First-principles data

Cu₄FeTiO₆ (Cm, monoclinic) by r²SCAN+U -> max. atomic moment 3.89 Bohr magnetons, magnetization 0.00 T, magnetic energy difference ΔE = E_other − EFM (lowest-energy other order) -25 meV per magnetic atom
Ba₃BiSnO₄ (P-1, triclinic) by DFT (r2SCAN) -> theoretical density 5.44 g/cm³, energy above the convex hull of competing phases 105 meV per atom, cohesive energy of the solid 4.74 eV per atom
Cr₄Si₃ (C2/m, monoclinic) by DFT (r2SCAN) -> cell volume per atom 14.6 Å^3/atom
MgNiAs (Pnma, orthorhombic) by DFT (r2SCAN) -> cell volume per atom 14.9 Å^3/atom
La₂Co₂In (Cmmm, orthorhombic) by DFT (r2SCAN) -> net spin moment 0.00 μ_B/atom
AuTaSbS₅ (P-1, triclinic) by r²SCAN+rVV10 -> formation enthalpy -0.53 eV per atom
LaTaCuSi (Cmcm, orthorhombic) by PET-MAD, harmonic, on a structure that the potential relaxed and DFT didn't -> frequency of the softest zone-centre optic mode with a machine-learning interatomic potential (negative when imaginary) 71 1/cm, highest Γ-point phonon frequency without LO-TO splitting (machine-learning potential) 307 1/cm, lowest vibrational wavenumber among modes that double the unit cell (machine-learned force field, negative when imaginary) 27 1/cm, imaginary soft-mode frequency from an ML potential (most negative value, 0 if none) 0 1/cm, upper limit of the phonon spectrum predicted by an ML potential 307 1/cm, first moment of the normalised phonon DOS from a machine-learned potential 150 1/cm
GaTi₄SbO₁₂ (Fdd2, orthorhombic) by r²SCANh -> net spin moment 0.00 μ_B/atom
AlBSF4 (P21) by r²SCAN+rVV10 -> formation enthalpy -2.86 eV per atom
Sc₂Ge₂SeF₁₃ (P-1, triclinic) by r²SCAN+rVV10 -> theoretical density 3.64 g/cm³, energy above the convex hull of competing phases 63 meV per atom, cohesive energy of the solid 4.87 eV per atom
NdAlBi2 (Cmcm) by r²SCAN+rVV10 -> cell volume per atom 29.3 Å^3/atom
Be₂Al₆O₁₁ (P2₁, monoclinic) by DFT (r2SCAN) -> K0 233 GPa
Zn₃As₂ (zinc arsenide) (P4₂/nmc, tetragonal) by r²SCAN+rVV10 -> theoretical density 5.80 g/cm³, cohesive energy of the solid 2.42 eV per atom [measured: Zn3As2 (phase not stated): density = 5.578 g/cm³ (300 K, pycnometry)]
(111) CsPt₂In surface (C2/c, monoclinic) by DFT (r2SCAN) -> surface energy σ 0.11 J m-2
Zn2WO4 (R3m), no spin by DFT (r2SCAN) -> theoretical density 7.76 g/cm³, cohesive energy of the solid 4.94 eV per atom
MnHf₂S₄ (Fd-3m, cubic) by DFT (r2SCAN) -> calculated band-gap energy 0.00 eV
GeN₂ (I-4m2, tetragonal) by DFT (r2SCAN) -> cell volume per atom 11.1 Å^3/atom
Li₃FeN₂ (lithium iron nitride) (Ibam, orthorhombic) by DFT (r2SCAN) -> theoretical density 3.16 g/cm³, energy above the convex hull of competing phases -75 meV per atom, cohesive energy of the solid 3.73 eV per atom
Mn3Fe4Pd (Fmmm), (311) surface by DFT (r2SCAN) -> surface energy σ 1.89 J m-2
La₂BeGeSiB (P6₃mc, hexagonal) by DFT-PBEsol -> net spin moment 0.00 μ_B/atom
FeCrTe₅ (P2₁/c, monoclinic) by r²SCAN+rVV10 -> cell volume per atom 26.3 Å^3/atom
CrRhPt2 (P4/mmm), (101) surface by DFT (r2SCAN) -> work function φ 4.64 eV
SrCaFe₂As₃P (Pm, monoclinic) by r²SCAN with spin-orbit coupling -> average band spin splitting at the Fermi energy calculated with r2SCAN 17 meV
ordered Hg₀.₅Zn₀.₅Se (C2/c, monoclinic) by DFT (r2SCAN) -> cell volume per atom 24.9 Å^3/atom
BaFe2TiO6 (R3m) by r²SCAN+U -> max. atomic moment 3.92 Bohr magnetons, magnetization 0.12 T, magnetic energy difference ΔE = E_other − EFM (lowest-energy other order) -147 meV per magnetic atom
(001) Mn₂Ga₃ surface (P4/mmm, tetragonal) by DFT (r2SCAN) -> surface energy σ 1.17 J m-2
Ag₅SbPON (P1, triclinic) by r²SCAN+rVV10 -> cell volume per atom 16.9 Å^3/atom
ZnBe₂Se₃ (P4₂/mmc, tetragonal) by r²SCAN+rVV10 -> theoretical density 4.69 g/cm³, energy above the convex hull of competing phases 194 meV per atom, cohesive energy of the solid 3.64 eV per atom
LaMg₂AsS₅ (P-1, triclinic) by r²SCAN+rVV10 -> theoretical density 3.59 g/cm³, energy above the convex hull of competing phases 95 meV per atom, cohesive energy of the solid 4.35 eV per atom
Cu₃MnRh₄O₉ (P-6m2, hexagonal) by r²SCAN+U -> cell volume per atom 11.5 Å^3/atom
Sc₂TiO₅ (C2/m, monoclinic) by DFT (r2SCAN) -> formation enthalpy -3.60 eV per atom
BiAuSc₂O₆ (Ibca, orthorhombic) by r²SCAN+rVV10 -> formation enthalpy -2.28 eV per atom